Computed values

At the DFT (r2SCAN) level, Sb substituting for Mg in SrMg2H6 (P4/mmm) (1 in 8) shows a ΔE_sub of 3.75 eV. According to DFT (r2SCAN), a neutral vanadium-on-magnesium antisite in VMgF6 (R-3, No. 148) (supercell size: 32 atoms) has a mean outward NN displacement Δr around the defect of -0.068 Å and a max. displacement of host atoms of 0.097 Å. According to DFT-PBEsol, Ga3AlIn6P10 (Pm, No. 6) has an electron band mass of 0.09 m₀. According to hybrid DFT (HSE06), the (001) surface plane of FeCa2N2 (C2/m, No. 12) (22.5 Å thick film) (remark: not the ground state) has a largest atomic spin magnetic moment of 2.693 Bohr magnetons. According to Hartree-Fock, InMnGaF6 (P312) has a calculated width of the largest electronic gap close to EF of 10.35 eV and a calculated E_LUMO − E_HOMO of 10.35 eV. At the DFT (r2SCAN) level, the (101) surface plane of BiLu2O2 (I4/mmm, No. 139) (7.2 Å thick film) shows a surface energy of 1.06 J/m2. According to rev-vdW-DF2, the neutral selenium vacancy (V_Se) (6-fold site) in Sb3Se4 (R-3m, No. 166) (supercell size: 49 atoms, chemical potential limit: Se-rich) (remark: doubtful: it includes the strain energy of another functional's geometry) has an energy of formation of -0.18 eV. At the DFT-PBEsol level, IrV2Te6 (C2/m, No. 12) shows a length of lattice vector a of 19.11 Å, a cell parameter along the b axis of 3.953 Å, a lattice parameter c of 5.605 Å, a D_calc of 8.314 g/cm3, a mean nearest-neighbour distance of 2.651 Å and a β (conventional cell) of 90.22 degrees. At the r2SCAN+rVV10+SOC level, AlInTi2 (P4/mmm, No. 123) shows a DOS near EF (about ±0.4 eV) of 0.744 states/eV per atom. At the DFT-PBEsol level, In substituting for Al in FeGa4Al (I4/mcm) (1 in 4) shows a length of lattice vector a of 6.240 Å, a lattice parameter c of 9.662 Å, an average nearest-neighbor distance at the 2-coordinate dopant site of 2.508 Å and a lattice volume change on a per-atom basis of 2.744 %. At the hybrid DFT (HSE06) level, the (110) surface of Rh3CoGa4 (P4/mmm) (10.5 Å film) shows a net spin moment of 0.15 μB/atom. According to DFT-PBEsol, neutral carbon in an interstitial position (C_i) in Co2IrTi3 (P4/mmm, No. 123) (24-atom simulation cell, with respect to the elemental phases) has an energy of formation of -0.62 eV. At the hybrid DFT (HSE06) level, the (110) surface plane of ZnMgTe2 (I-42d, No. 122) (20.0 Å thick film) shows a calculated energy gap of 2.85 eV. At the DFT (LDA) level, a vanadium substitutional on aluminum in AlCo2Si2 (P-3m1, No. 164) (1 of 6 replaced) shows a DOS near EF (about ±0.4 eV) of 0.331 states/eV per atom. At the MACE-MPA-0 (machine-learned potential) level, a molybdenum substitutional on chromium (Mo_Cr) (next to 8 Au and 4 Cr) in Au5Cr3 (Cmmm, No. 65) (1 of 12 replaced) (remark: not the ground state) shows a ΔE_sub of 0.51 eV. According to HISS, the (110) surface plane of Zr3HfCN3 (P4mm, No. 99) (11.4 Å thick film) (remark: doubtful) has a DOS near EF (about ±0.2 eV) of 0.282 states/eV per atom. At the rMS-RPBEl level, a platinum substitutional on palladium (Pt_Pd) in PdScP (P31m, No. 157) (1 of 9 replaced) (remark: doubtful: it includes the strain energy of another functional's geometry) shows a ΔE_sub of 0.01 eV. According to DFT (r2SCAN), a cadmium substitutional on silver (Cd_Ag) in Al4Ga3AgSr2 (P-4m2, No. 115) (1 of 4 replaced) has a ΔE_sub of 0.16 eV. According to hybrid DFT (HSE06), P substituting for Se in Ag3TeSe3Br (R3m) (1 in 12) has a calculated width of the largest electronic gap close to EF of 0.852 eV, a calculated E_LUMO − E_HOMO of 0.852 eV, a total spin magnetic moment of the cell of 1 Bohr magnetons and a largest atomic spin magnetic moment of 0.391 Bohr magnetons. At the MS0 level, the (110) surface plane of SrBaTe2 (P4/mmm, No. 123) (13.6 Å thick film) shows an IP of 4.52 eV. According to rVV10, Na2ReI6 (P-31m) (remark: not the ground state; doubtful) has an orientationally averaged effective hole mass (harmonic average) of 1.963 m₀. At the hybrid DFT (HSE06) level, a slab cut parallel to the (100) plane of Co2Ge (approximately 7 Å thick, with Ir on the outermost Co sites) shows a net spin moment of 0.95 μB/atom. According to optB86b-vdW, Pt4W (I4/m, No. 87) has a DOS near EF (about ±0.2 eV) of 0.862 states/eV per atom. According to DFT (LDA), the (110) surface plane of Al5CuNi3Ir (P4mm, No. 99) (6.2 Å thick film) has a DOS near EF (about ±0.2 eV) of 0.466 states/eV per atom. According to DFT (r2SCAN), Sc2C (R-3m, No. 166) has a DOS near EF (about ±0.4 eV) of 0.620 states/eV per atom. At the DFT-PBEsol level, Te substituting for Ge (site 2 of 2) in Ge (P43212) (4.17% Te) shows a calculated E_LUMO − E_HOMO of 0.000 eV. According to r2SCAN+SOC, the neutral zinc vacancy (V_Zn) (site 1 of 3) in Zn5Pt6Zr (C2/m, No. 12) (supercell size: 36 atoms) (remark: doubtful) has a DOS near EF (about ±0.4 eV) of 0.250 states/eV per atom. At the WC level, BaSI (C2/m, No. 12) shows a calculated minimum direct band gap of 1.683 eV. According to PBEsol+DMFT, PbSn3In2Fe6 (Imm2, No. 44) (remark: not the ground state) has a maximum PM-phase persistent d-shell moment of 1.784 Bohr magnetons, a max. d-shell μ_inst of 2.307 Bohr magnetons and a quasiparticle mass renormalization of 4.675. According to DFT (r2SCAN), a tellurium substitutional on antimony (Te_Sb) in ZnCaSbH (R-3m, No. 166) (1 of 8 replaced) has a length of lattice vector a of 4.343 Å, a lattice parameter c of 30.78 Å, an average nearest-neighbor distance at the 3-coordinate dopant site of 2.796 Å and a lattice volume change on a per-atom basis of -0.021 %. According to DFT-PBEsol, CrSnAgSe3 (Cmcm, No. 63) has a ΔEf of -0.30 eV/atom. According to DFT-PBEsol, the (100) surface plane of Al4CuPt (C2/m, No. 12) (13.4 Å thick film) has a workfunction of 4.31 eV.